{"compound": "BaSrAg₂P₂", "space_group": "P3̄m1", "method": "HSE06+SOC", "undoped Seebeck coefficient (600 K) [μV/K]": 335, "undoped Seebeck coefficient (900 K) [μV/K]": 226}